* a-InGaZnO4 (low density, 5.24 g/cc), Zn atom (with a share of the trapped electrons; neighbours O at 2.01, 2.18 and 2.45 Å; nearest metal Ga at 2.50 Å; 1.44 Å from the defect) at an O vacancy (charge 0; the missing O was bonded to 2 Ga and 1 Zn; nearest metals Zn at 1.4 Å, Ga at 1.7 Å, Ga at 2.8 Å, Ga at 3.6 Å and In at 3.7 Å): r2SCAN meta-GGA (remark: not checked against measurements; a learned potential made the glass; with the core hole its sign may differ) Zn 1s BE shift (initial state only) vs. mean Zn BE of the defect-free film 1.10 eV, initial-state chemical shift of the Zn 1s XPS binding energy from the same atom's defect-free value 0.89 eV